First-principles data

Q: What does DFT (PBEsol) give for molybdenum tungsten nitride (MoWN<sub>2</sub>) (space group P3m1, No. 156) (2/2 superlattice)?
A: The near-Fermi-level density of states (DOS, window half-width ≈ 0.4 eV) is 0.368 states/eV per atom.

Task: estimate the DFT (PBEsol) result for CNbSTa (space group Imm2, No. 44) (remark: doubtful: the average over energy may be far from the value at the Fermi level itself, and can even change the other way).
Answer: near-Fermi-level density of states (DOS, window half-width ≈ 0.4 eV) 0.185 states/eV per atom

Task: estimate the PW91 result for strontium cobalt arsenide (SrCo<sub>2</sub>As<sub>2</sub>) (space group I4/mmm, No. 139).
Answer: near-Fermi-level density of states (DOS, window half-width ≈ 0.4 eV) 0.732 states/eV per atom, electron spin polarization in an energy window around E<sub>F</sub> 16.39 % and maximum atom-resolved spin moment 0.502 μB

Task: estimate the DFT (PBE) result for CNTa<sub>2</sub> (space group P-6m2, No. 187) (1/1 superlattice).
Answer: near-Fermi-level density of states (DOS, window half-width ≈ 0.4 eV) 0.508 states/eV per atom